Computed values

We ran r2SCAN on Al7CuTh4 (R-3m, rhombohedral) and found that its calculated band gap is 0.0 eV.

We ran r2SCAN+rVV10 on BN (Fmm2, orthorhombic) and found that its magnetic moment is 0.0 μB/atom.

When the (10-11) CdCu3InZn surface (R3m, rhombohedral) is calculated with learned potential, on a structure that it relaxed and DFT didn't, the adsorption energy of CH3 by a learned potential, which relaxed the structure is 0.60 eV.

We ran r2SCAN, against HSE06's band edges on a N_O center in GaO3Rb3 (C2/m, monoclinic) and found that its defect's deepest level, from the nearer band edge is 1.59 eV, its defect's donor level, below the conduction-band bottom is 3.26 eV and its dopant's acceptor level above the valence-band top is 2.50 eV.